Calculated properties

Crystal  Space group  Theory  Formation enthalpy [eV per atom]  measured
Al1 As2 Nb2 Si1  P-4m2, tetragonal  DFT-PBEsol  -0.6  -
B20 manganese monosilicide  -  DFT-r2SCAN  -0.3  formation enthalpy -60.2 kJ/mol, or -0.312 eV/atom
Li3 O8 Ti4  Cm, monoclinic  DFT-r2SCAN  -3.0  -
Na4Ga3Ge3O12Br  P-43n  DFT-r2SCAN  -2.0  -
CaSnN2  R-3m  HSEsol  -0.6  -
WC-type TaC  P-6m2  DFT-r2SCAN  -0.3  TaC (Fm-3m): formation enthalpy -146.5 kJ/mol (298 K)
Ba6 Gd2 O18 Te3  Immm, orthorhombic  DFT-r2SCAN  -2.6  -
Cu2 Li1 Na1 Se2 Sn4 Te4  P3m1, trigonal  DFT-HSE06  -0.5  -
Al1 Rh4 Sc3  P4/mmm, tetragonal  DFT-PBEsol  -1.0  -
F2 Nb1 O2 Tl1  Cc, monoclinic  r2SCAN+rVV10  -2.7  -
Cu2 S4 Sb1 Tl1  Ama2, orthorhombic  DFT-HSE06  -0.2  -
NiCd  P4/mmm  DFT-r2SCAN  0.1  -
Cu1 Ga1  R3, rhombohedral  DFT-r2SCAN  0.0  -
Zr3Te2I6  P-3m1  r2SCAN+rVV10  -1.1  -
Cu3 Ge1 Nb2 O11 Ta1  C2/c, monoclinic  DFT-r2SCAN  -2.1  -
B4 C3 Ti5  P-3m1, trigonal  DFT-r2SCAN  -1.0  -
Nb8 O1 Ta1  Fmmm, orthorhombic  DFT-r2SCAN  -0.4  -
Al3 Ge2 Mn1 Os2  P4/mmm, tetragonal  DFT-r2SCAN  -0.3  -
Cu2 O7 Sr4  P4/mbm, tetragonal  r2SCAN+U  -2.2  -
Mo3 O12 Rb2 Te1  R3, rhombohedral  DFT-r2SCAN  -2.0  -
indium monosulfide (InS)  Pnma, orthorhombic  r2SCAN+rVV10  -0.7  InS (Pnnm): formation enthalpy -138.1 kJ/mol, or -0.7157 eV/atom (298.15 K)
As3 In2 K2  C2/m, monoclinic  DFT-r2SCAN  -0.5  -
antimony arsenide (SbAs)  P63mc, hexagonal  DFT-HSE06  0.0  -
Ga1 Ge1 Re1  P4/nmm, tetragonal  r2SCAN+rVV10  -0.1  -
TaVP4  C2/m  DFT-r2SCAN  -0.7  -
Al2 Ge1 Mn1 Ni4  R-3m, rhombohedral  DFT-r2SCAN  -0.4  -
Cd1 O4 Sb2  P42/mbc, tetragonal  DFT-r2SCAN  -1.4  -
Cs1 La1 O4 Si1  P21/c, monoclinic  DFT-r2SCAN  -3.1  -
scheelite-type NaIO4  I41/a  r2SCAN+rVV10  -0.7  formation enthalpy -429.3 kJ/mol (298.15 K)
Ag2Zn2Se3  I-4m2  r2SCAN+rVV10  -0.4  -
Ac8Sn4O3  Pmm2  DFT-r2SCAN  -1.7  -
O4 Sc3  Cmcm, orthorhombic  DFT-r2SCAN  -3.6  -